Calculated properties

When the gas-phase reaction between RhCl(CO)$_{2}$ and SiHCl yielding the insertion product Rh(SiHCl$_{2}$)(CO)$_{2}$ is calculated with CCSD(T)//ωB97X-D3(BJ) (remark: the same calculation in ωB97M-V missed its lab check on transition metals' reaction enthalpies; an atom bridges the metal and another atom in the product), the reaction enthalpy at 298 K is -271.5 kJ/mol. When the band of the C-O stretch of CO bonded to Ru (mixed with the C-O stretch of CO bonded to W; one mode per cell) at the reacting site before the step W(CO)5* → W(CO)4* + CO* (earlier: W(CO)6 dissociates at its bond to CO) on clean Ru(0001) (1.0 nm² cell) is calculated with r²SCAN+rVV10, the mean length of the stretching bonds is 1.152 Å and the Cartesian force constant between the bond's two atoms (along the bond) is 97.1 eV/Å². When a single Pd atom adsorbed on Ag(100) is calculated with transition-state theory on PBEsol with r²SCAN+rVV10's prefactor (remark: the same calculation in r2SCAN+rVV10 missed its lab check on barriers), the rate per path of hopping in the easiest direction (25 °C) is 0.0041 s⁻¹, the rate per path of hopping in the easiest direction (100 °C) is 4.0 s⁻¹, the rate per path of hopping in the easiest direction (250 °C) is 10000 s⁻¹ and the rate per path of hopping in the easiest direction (400 °C) is 790000 s⁻¹. When sphalerite-structure GaN:(Sr,Ti) with 16.7 at.% Sr and 16.7 at.% Ti relative to all cations (stress-free, one quasi-random Ga32Sr8Ti8N48 cell) is calculated with LDA (remark: the same calculation in HSE06 missed its lab check), the theoretical band gap (counting any defect levels) is 1.57 eV. When the reaction Ru(cyclo[CCHCHCHCH])* → Ru* + cyclo[CCHCHCHCH]* on Ru/Si-terminated CsCl-type RuSi(110) precovered with 14.4 Si per nm² (0.97 nm² cell) is calculated with optB88-vdW//rev-vdW-DF2 (remark: the same calculation in rev-vdW-DF2 missed its lab check on clean surfaces' barriers; the surface itself rearranges; the layer rearranges into a higher form than its reference, and a lower one may exist; only an estimate, as no saddle converged), the reverse activation barrier from the separately adsorbed products is 1.90 eV. We ran r²SCAN on Ag on Si's site in Pd2Si [P-62m] (the lowest of the inequivalent sites) (remark: not checked against measurements) and found that its solution energy (against bulk Ag and bulk Si) is 1.84 eV. We ran HISS on missing O atom with H added, near the boundary of amorphous HfO$_{2}$ on amorphous SiO$_{2}$ (0.8 Å into the amorphous SiO2 from interface 1) (remark: one site in one model; shallow levels aren't counted; the passivant doesn't stay bonded at the defect; includes a wider rearrangement of the stack) and found that its stable charge with the Fermi level at the VBM of amorphous HfO2 is 3 e and its stable charge with the Fermi level at the CBM of amorphous HfO2 is -1 e. When the band of the bend of OH bonded to Si (mixed with the Si-O stretch of OH bonded to Si; the 3rd highest in wavenumber of 3 such; 2 modes per cell) at the reacting site before the step Sn-O-H* + HfCl4 → Sn-O-HfCl3* + HCl (earlier: SnCl4 binds at O-H and loses Cl as HCl, then H2O replaces the grafted group's Cl with OH, releasing HCl (three times)) on α-cristobalite SiO$_{2}$(101) surface with 4.9 single silanol groups per nm² (1.6 nm² cell) is calculated with r²SCAN+rVV10 (remark: such values missed their lab check in r2SCAN+rVV10), the harmonic wavenumber (intensity-weighted mean) is 881 cm-1.